Computed values

Compound & Symmetry & Case & Theory & Remark & Isotropic hyperfine coupling constant a_iso for ¹¹⁵In [MHz] & Axial hyperfine parameter b for indium-115 (with A∥ = a + 2b) [MHz] \\
\hline
bixbyite In2O3 & Ia-3, cubic & In vacancy complexed with interstitial H, charge -1, spin 1/2, on the In site with 6 O at a mean 2.19 Å, about C1 symmetry, nucleus: In with 6 O at 2.09 to 2.21 Å, 2.18 Å from the atom with the most spin & r²SCAN on HSE06 geometries & this charge is never the stable one; the isotropic part lacks core polarization & -109 & -3.23 \\